Computed values

At the r2SCAN-D4/SMD//B3LYP-D4 level, H3PO4-promoted aqueous Ge-Ge hydrolysis in germanium modeled as the Ge(OH)3-GeH3 cluster (3 additional explicit H₂O, etchant at 1 mol L⁻¹, associative reaction path) (remark: this method missed its lab check) shows a G(INT4) − G(separated reactants), bond broken, new group on the center, 25 °C of 144.2 kJ mol⁻¹ and a free energy of the product complex with respect to the isolated reactants at 25 °C of 23.6 kJ mol⁻¹.